DFT results

PtCo2PdNi4 (#47); PBEsol+SOC; calculated band gap: 0.00 eV